r2SCAN+rVV10 run on TiVCrAl (F-43m) finished: volume = 15.0 Å³/atom
r2SCAN run on Mg6PtO8 (Cmmm) finished: volume = 10.1 Å³/atom